Calculated properties

Dy2O3 (space group Ia-3), point defect Ar_i, dopant-favourable growth limit, μ_Ar − μ_Ar(elemental) = 0 eV by r²SCAN with HSE06 band edges (remark: a lower state may be missing; the guest's 4f shell is frozen; not checked against measurements) => energy of formation for net charge 0 with the electron chemical potential at the VBM 4.10 eV, energy of formation for net charge -1 with the electron chemical potential at the VBM 9.31 eV, energy of formation for net charge -2 with the electron chemical potential at the VBM 14.88 eV, E_form (EF at midgap) 4.10 eV